Simulation summary

When neutral antisite Ag on the P sublattice (Ag_P) (3-fold site) in trigonal Ca3Ag2Zn2P4 in P-3m1, #164 (33-atom cell, from the pure elements) is calculated with r²SCAN, the formation enthalpy is 3.40 eV.
We ran PBEsol on the (101) surface plane of tetragonal ZrTi4Co in P4/mmm, #123 (11.4 Å film) and found that its net magnetic moment μ is 0.00 Bohr magnetons per atom.
We ran PBEsol+DMFT on tetragonal SrVCoP2 in I-4m2, #119 and found that its computed E_gap is 0.00 eV.
When the (110) surface plane of cubic LaOH in F-43m, #216 (11.9 Å film) is calculated with HSE06, the surface energy per unit area is 0.74 J m⁻².